DFT results

When MgGa2 [Pbam] (r2SCAN structure, axes c < a < b) is calculated with r²SCAN + Boltzmann transport with a constant mean free path (remark: this method missed its lab check; so anisotropic that a polycrystal's value can lie far from the mean), the ordinary Hall effect (OHE) coefficient in a weak a-axis magnetic field at 295 K (negative for electrons) is 1.03 ×10⁻¹⁰ m³/C, the ordinary RH (B ∥ b, B → 0, 295 K) is -1.15 ×10⁻¹⁰ m³/C, the ordinary part of the weak-field Hall coefficient at 295 K for H//c (RH < 0 if electron-like) is 9.17 ×10⁻¹⁰ m³/C and the low-field ordinary Hall constant at 295 K, averaged over field directions (positive if hole-like) is 3.02 ×10⁻¹⁰ m³/C.